cobalt monosilicide (Pnma)
functional: DFT-PBE
net moment: 0.14 μB/atom

Cu2AsCl (P-6m2), at 6 GPa
functional: PBE+D3(BJ)
lattice constant a: 4.005 Å
lattice constant c: 15.18 Å
density: 5.610 g/cm³
mean distance to the nearest neighbour: 2.272 Å
shortest distance from Cu to its first shell of neighbours: 2.312 Å
longest distance from Cu to its first shell of neighbours: 2.514 Å

B2 IrAl, at 8 GPa
functional: optB88-vdW
volume: 13.5 Å³/atom

FeRhAl<sub>2</sub> (Fm-3m), on the lattice of LiRhAl2
functional: DFT-PBE
Poisson's ratio (Hill average): 0.220
longitudinal speed of sound in a polycrystal: 6.009 km/s
transverse speed of sound in a polycrystal: 3.599 km/s
elastic Debye temperature: 493.5 K

CdZnW2O8 (P2)
functional: DFT-PBEsol
remark: without LO-TO splitting
top optical phonon: 876 cm-1

MnSnCl6 (R3)
functional: rev-vdW-DF2
volume: 25.3 Å³/atom

Ba<sub>3</sub>CdCrO<sub>6</sub> (R-3c)
functional: PBE+U
energy of formation: -2.51 eV/atom

TiTaO<sub>4</sub> (Pmn2<sub>1</sub>)
functional: LAK
net moment: 0.07 μB/atom

Cu<sub>2</sub>TaCo<sub>3</sub> (Cm)
functional: DFT-PBEsol
net moment: 0.38 μB/atom

CrB<sub>2</sub>C<sub>2</sub> (Pnnm)
functional: DFT-PBE
largest spin moment on one atom: 1.220 μB

NaLi2CuTiSe4 (P-42m), -2% biaxial strain in the (001) plane
functional: DFT-HSE06
calculated smallest direct gap: 2.957 eV

GeSiCSn (Pmm2), at 16 GPa
functional: WC
density of states within about 0.2 eV of the Fermi level: 0.229 states/eV per atom
mean Fermi velocity: 8.989 10⁵ m/s

Zn<sub>2</sub>PI (R3m)
functional: DFT-PBEsol
remark: without LO-TO splitting
top optical phonon: 352 cm-1

Co<sub>2</sub>NiSi<sub>6</sub> (C2/m), Immm order
functional: GFN1-xTB (tight binding)
volume: 14.0 Å³/atom

Sn<sub>2</sub>PtS<sub>5</sub>Se (P3m1), +0.5% uniaxial strain along [0001]
functional: PET-OMat-S+D3(BJ) (machine-learned potential)
volume: 21.2 Å³/atom

W<sub>2</sub>MoSi<sub>6</sub> (C222), -3.6% biaxial strain in the (010) plane, other dimensions held
functional: DFT (LDA)
mean distance to the nearest neighbour: 2.461 Å
shortest distance from Si to its first shell of neighbours: 2.454 Å
longest distance from Si to its first shell of neighbours: 2.670 Å